Computed values

With HSE06, we obtain for AlMnLa3S7 (P63, no. 173) (remark: not the ground state) a formation energy of -2.02 eV/atom. With HSE06, we obtain for NbMoC2 (P-62m) a formation energy of -0.18 eV/atom. With r2SCAN+SOC, we obtain for Sn2Ta (P6222, no. 180) (remark: doubtful: it includes the strain energy of another functional's geometry) a formation energy of 0.13 eV/atom. With TM, we obtain for Sr3As2 (Immm) (remark: doubtful: it includes the strain energy of another functional's geometry) a formation energy of -1.02 eV/atom. Measurements on Sr3As2 (phase not stated) find a formation enthalpy of -147.3 kcal/mol (298 K).